DFT results

When tetragonal magnesium platinum gold antimonide Mg2PtAuSb2 (P-4m2, #115) is calculated with vdW-DF3-opt1, the density of states within about 0.4 eV of the Fermi energy is 0.231 states/eV per atom. When tetragonal Ca3AgIn2 intermetallic (P4/mmm, #123) is calculated with r2SCAN+D3(BJ)-ATM, the density of states within about 0.4 eV of the Fermi energy is 0.497 states/eV per atom.